Calculated properties

* SiH2I2 adsorbed on fluorinated β-Ga2O3(010), with 2.9 terminal F and 8.7 bridging F per nm², coverage 0.73 per nm², intact: ωB97M-V//r2SCAN+rVV10 (remark: not checked against measurements; the surface is metastable, as it has a lower form; at best metastable, as a reacted form is lower in r2SCAN+rVV10) adsorption energy (negative if bound) -1.09 eV